According to r²SCAN on HSE06 geometries, S on O's site next to Sr on Hf's site in monoclinic HfO2 in P21/c (charge +1, spin 1/2, on the O site with 3 Hf at a mean 2.08 Å, about C1 symmetry, nucleus: O with 3 Hf at 2.04 to 2.13 Å, 2.55 Å from the atom with the most spin) (remark: this charge is never the stable one; in a test radical the isotropic part was over 25% off the all-electron value) has an a_iso(¹⁷O) of -20.8 MHz and a uniaxial hyperfine constant b of the oxygen-17 nucleus (A∥ = a + 2b) of -9.72 MHz.
At the PBEsol on HSE06 geometries level, aluminum on the germanium site in α-quartz GeO2 in P3121, #152 (charge 0, spin 1/2, about C1 symmetry, nucleus: O with 1 Al at 1.70 Å and 1 Ge at 1.71 Å, 2.77 Å from the atom with the most spin) (remark: HSE06, which gave the structure, may spread the hole too far) shows an a_iso(¹⁷O) of -2.19 MHz, a uniaxial hyperfine constant b of the oxygen-17 nucleus (A∥ = a + 2b) of -14.4 MHz, a ¹⁷O quadrupole coupling constant of -5.36 MHz and a N↑ − N↓ in the atom's Voronoi cell of 0.095 electrons.